DFT results

rev-vdW-DF2 run on Ti(CH₃)I₃ adsorbed on Al-terminated γ-TiAl(110) (remark: this method missed its lab check) finished: formation energy (against Ti(s), CH4(g), HI(g) and H2(g)) = -5.09 eV
optB88-vdW//rev-vdW-DF2 run on Ir(111) with adsorbed CH₃CHC (remark: the same calculation in rev-vdW-DF2 missed its lab check) finished: formation energy (against CH4(g) and H2(g)) = 1.82 eV
r2SCAN+rVV10//rev-vdW-DF2 run on CHNH adsorbed on Co(0001) (remark: the same calculation in rev-vdW-DF2 missed its lab check) finished: formation energy (against CH4(g), NH3(g) and H2(g)) = 1.25 eV
HISS run on substitutional N at the O site in a-InGaZnO with In:Ga:Zn = 5:1:6, E_F = E_CBM, chemical potentials from ½N₂ and ½O₂, O site with Zn–O bonds of 2.02 and 2.24 Å and In–O bonds of 2.14 and 2.36 Å before substitution (remark: a learned potential made the glass; not checked against measurements, and a related check on crystals missed; a single hole may be bound too weakly; one site in one model) finished: formation energy (charge 0) = 4.79 eV
r2SCAN+rVV10//rev-vdW-DF2 run on Mo(C6H6) adsorbed on Mo/N-terminated β-Mo2N(001) (remark: the same calculation in rev-vdW-DF2 missed its lab check) finished: formation energy (against Mo(s), CH4(g) and H2(g)) = 6.80 eV
HSE run on interstitial Cl in amorphous Ga-Zn oxide (Ga:Zn = 1:1), at a site where it rests at charge -1 as a chloride ion, with Cl bonded to Zn at 2.26 Å, Zn at 2.38 Å, Ga at 2.67 Å, Fermi level at the conduction band minimum, against ½Cl2 (remark: a learned potential made the glass; not checked against measurements; one site in one model) finished: formation energy (charge -1) = -0.82 eV
r²SCAN run on self-localized holes in the peroxide configuration (q = +2) in an amorphous Ga-Zn-O network with 1 Ga to every 5 Zn, on atoms within a few Å of an O site at the top of the valence band, originally bonded to Zn at 1.93 Å, Zn at 2.01 Å, Zn at 2.04 Å, Zn at 2.08 Å, Fermi level at the conduction band minimum, against the perfect film (remark: a learned potential made the glass; not checked against measurements, and a related check on crystals missed; one site in one model; the holes would rather be in the valence band) finished: formation energy (charge +2) = 3.35 eV
RPBE//rev-vdW-DF2 run on CH2C(C)CH adsorbed on Al-terminated RuAl(100) precovered with 1.9 tmm per nm², 1.07 nm² cell, tmm: trimethylenemethane (remark: the same calculation in rev-vdW-DF2 missed its lab check on clean surfaces) finished: formation energy (against CH4(g) and H2(g)) = 7.19 eV, change in adsorption energy from the clean surface (positive if weaker) = 0.17 eV
rev-vdW-DF2 run on cyclo[C(CHC)CHCHCHCH] adsorbed on Ni(111) (remark: this method missed its lab check) finished: formation energy (against CH4(g) and H2(g)) = 6.84 eV
RPBE//rev-vdW-DF2 run on adsorbed RuCl₂(CO) on Ru(0001) with preadsorbed N at 5.9 atoms/nm², surface cell area 1.02 nm² (remark: the same calculation in rev-vdW-DF2 missed its lab check on clean surfaces; the layer rearranges into a higher form than its reference, and a lower one may exist) finished: formation energy (against Ru(s), CH4(g), H2O(g), HCl(g) and H2(g)) = 1.91 eV
RPBE//rev-vdW-DF2 run on cyclo[C(CH2CH3)CH2CH2CH2CH2] adsorbed on Rh(211) (remark: the same calculation in rev-vdW-DF2 missed its lab check) finished: formation energy (against CH4(g) and H2(g)) = 6.56 eV
RPBE//rev-vdW-DF2 run on Co(CH₃CH(CH₃)NCHCHNC(CH₃)CH₃)(ads) on CoAl(110) (Al/Co-terminated) (remark: the same calculation in rev-vdW-DF2 missed its lab check) finished: formation energy (against Co(s), CH4(g), NH3(g) and H2(g)) = 10.11 eV
r2SCAN+rVV10//rev-vdW-DF2 run on Al(CH₃CH(CH₂)CH₃)2Cp adsorbed on the Al/Ni-terminated NiAl(110) surface (remark: the same calculation in rev-vdW-DF2 missed its lab check; some starts fell apart, so it may be short-lived) finished: formation energy (against Al(CH3CH(CH2)CH3)2Cp(g)) = -1.30 eV, formation energy (against Al(s), CH4(g) and H2(g)) = 10.97 eV
HSE run on (N₂)_i in a-InGaO (In:Ga = 1:2), relative to N₂ gas with E_F at the conduction band minimum, for a void-adjacent site whose q = 0 configuration is molecular N₂ with neither N metal-bound (remark: a learned potential made the glass; not checked against measurements; without dispersion; one site in one model) finished: formation energy (charge 0) = 2.47 eV
r²SCAN run on interstitial O near the interface of amorphous HfO2 on amorphous In3GaZn2O8, 1.8 Å into the amorphous In3GaZn2O8 from interface 1, bonded to 1 Hf + 1 In + 1 O at charge +2, bonded to 2 Hf + 1 Zn at charge -2, Fermi level at the VBM of amorphous In3GaZn2O8, against O2 molecules (remark: one site in one model; not checked against measurements) finished: formation energy (charge 0) = 0.67 eV
r2SCAN+rVV10//rev-vdW-DF2 run on Mo(N(CH₃)₂) adsorbate on Mo₅Si₃(110) with Si termination (remark: the same calculation in rev-vdW-DF2 missed its lab check) finished: formation energy (against Mo(s), CH4(g), NH3(g) and H2(g)) = 1.95 eV
HSE run on (O₂)_i in a-InZnO (In:Zn = 5:1), relative to O₂ gas with E_F at the conduction band minimum, for a void-adjacent site whose q = 0 configuration is triplet O₂ with neither O metal-bound (remark: a learned potential made the glass; not checked against measurements, and a related check on crystals missed; without dispersion; one site in one model) finished: formation energy (charge 0) = 0.66 eV, formation energy (charge -1) = 0.64 eV
optB88-vdW//rev-vdW-DF2 run on SiH₃SiHSiH₃(ads) on TiSi(210) (Si-term., b < c < a) (remark: the same calculation in rev-vdW-DF2 missed its lab check) finished: formation energy (against SiH4(g) and H2(g)) = -1.88 eV
optB88-vdW//rev-vdW-DF2 run on Pt(111) with adsorbed SiF(CH₃)₂ (remark: the same calculation in rev-vdW-DF2 missed its lab check) finished: formation energy (against CH4(g), SiH4(g), HF(g) and H2(g)) = -2.50 eV
r2SCAN+rVV10//rev-vdW-DF2 run on RhH(PF₃)₃* on the Si-terminated RhSi(011) surface (MnP structure type, axes b < a < c) (remark: the same calculation in rev-vdW-DF2 missed its lab check) finished: formation energy (against Rh(s), HF(g), PH3(g) and H2(g)) = -8.90 eV
r²SCAN run on interstitial chlorine in amorphous indium gallium zinc oxide (In:Ga:Zn = 5:1:3), at a site where it rests at charge -1 as a chloride ion, with Cl bonded to Zn at 2.24 Å, Zn at 2.62 Å, In at 2.64 Å, Fermi level at the conduction band minimum, against ½Cl2 (remark: a learned potential made the glass; not checked against measurements; one site in one model; includes a lasting rearrangement of the glass) finished: formation energy (charge -1) = -0.65 eV
RPBE//rev-vdW-DF2 run on Ta(CH3OH)(CH3O)N adsorbed on N-terminated ε-TaN(10-11) (remark: the same calculation in rev-vdW-DF2 missed its lab check) finished: formation energy (against Ta(s), CH4(g), H2O(g), NH3(g) and H2(g)) = 0.08 eV
r2SCAN+rVV10//rev-vdW-DF2 run on Co(Me-amd) adsorbed on Co/Si-terminated CoSi(100), Me-amd: N,N'-dimethylacetamidinate (remark: the same calculation in rev-vdW-DF2 missed its lab check; the energy of spin polarization is rev-vdW-DF2's; the slab's lower magnetic state isn't used) finished: formation energy (against Co(s), CH4(g), NH3(g) and H2(g)) = 3.87 eV
r²SCAN run on +2 charged peroxide defect (self-trapped holes) in melt-quenched amorphous InGaZnO₄ (270 K/ps), on atoms within a few Å of an O site at the top of the valence band, originally bonded to Zn at 1.94 Å, Zn at 1.99 Å, Zn at 2.00 Å, In at 2.22 Å, Fermi level at the conduction band minimum, against the perfect film (remark: a learned potential made the glass; not checked against measurements, and a related check on crystals missed; one site in one model; the holes would rather be in the valence band) finished: formation energy (charge +2) = 2.98 eV